First-principles data

Task: estimate the r2SCAN+rVV10 result for monoclinic Sr₄BiPI₂ [#10].
Answer: electron effective mass along the b axis 0.39 m_e, conduction-band effective mass along the [101] axis 0.42 m_e and conduction-band effective mass along the [10−1] axis 0.49 m_e